Computed values

- monoclinic zirconium(IV) oxide (P2_1/c, no. 14), Mg-N pair (Mg_Zr–N_O), charge 0, spin 1/2, on the O site with 3 Zr at a mean 2.09 Å, about C1 symmetry, nucleus: O with 3 Zr at 2.15 to 2.22 Å and 1 Mg at 2.28 Å, 2.68 Å from the atom with the most spin: HSE06 (remark: the sign means little, as η is near 1) quadrupolar coupling constant χ of oxygen-17 0.87 MHz, nuclear quadrupole coupling asymmetry η 0.98
- monoclinic hafnium(IV) oxide, Nb-Si pair (Nb_Hf–Si_Hf), charge -2, spin 1/2, about C1 symmetry, nucleus: O with 3 Hf at 2.07 to 2.13 Å, 3.94 Å from the atom with the most spin: r2SCAN on HSE06 geometries (remark: may be spin-contaminated) quadrupolar coupling constant χ of oxygen-17 0.93 MHz, local spin population from Voronoi analysis -0.046 electrons
- ordered Hf0.5Zr0.5O2 (Pc, no. 7), substitutional Sc on the Hf site, polar orthorhombic phase, Hf and Zr in alternate (001) planes, charge 0, spin 1/2, about C1 symmetry, nucleus: O with 1 Hf at 2.02 Å, 1 Zr at 2.12 Å and 1 Sc at 2.16 Å, 2.69 Å from the atom with the most spin: DD-PBE0 on HSE06 geometries (remark: a lower, rearranged state exists; the sign means little, as η is near 1) quadrupolar coupling constant χ of oxygen-17 -0.80 MHz
- α-quartz silicon(IV) oxide (P3_221, no. 154), S-Na pair (S_O–Na_i), charge 0, spin 1/2, about C1 symmetry, nucleus: O with 2 Si at 1.59 to 1.70 Å and 1 Na at 2.17 Å, 1.7 Å from the atom with the most spin: r2SCAN on HSE06 geometries quadrupolar coupling constant χ of oxygen-17 -5.57 MHz, local spin population from Voronoi analysis 0.017 electrons
- α-aluminum(III) oxide, substitutional Os on the Al site, charge +3, spin 1, about C1 symmetry, nucleus: O with 1 Os at 1.90 Å and 3 Al at 1.91 to 2.10 Å, 1.9 Å from the atom with the most spin: r2SCAN on HSE06 geometries quadrupolar coupling constant χ of oxygen-17 -3.57 MHz, local spin population from Voronoi analysis 0.189 electrons
- zircon-type hafnium(IV) silicate, substitutional Zn on the Hf site, charge -1, spin 1/2, about Cs symmetry, nucleus: O with 1 Si at 1.57 Å and 1 Hf at 2.09 Å, 2.54 Å from the atom with the most spin: r2SCAN on HSE06 geometries (remark: this charge is never the stable one; the sign means little, as η is near 1) quadrupolar coupling constant χ of oxygen-17 3.28 MHz
- beta-Ga2O3 (C2/m), Fe on Ga's site next to Li on Ga's site, charge -1, spin 2, on the Ga site with 4 O at a mean 1.84 Å and the Ga site with 6 O at a mean 2.00 Å, about C1 symmetry, nucleus: O with 2 Ga at 1.86 to 1.94 Å and 1 Fe at 1.95 Å, 1.95 Å from the atom with the most spin: r2SCAN on HSE06 geometries quadrupolar coupling constant χ of oxygen-17 4.25 MHz, local spin population from Voronoi analysis 0.160 electrons
- hexagonal lanthanum sesquioxide, substitutional vanadium on the La site, charge 0, spin 1, about C3v symmetry, nucleus: O with 5 La at 2.43 to 2.80 Å, 3.46 Å from the atom with the most spin, mean of 3 alike: r2SCAN on HSE06 geometries quadrupolar coupling constant χ of oxygen-17 1.05 MHz, local spin population from Voronoi analysis 0.003 electrons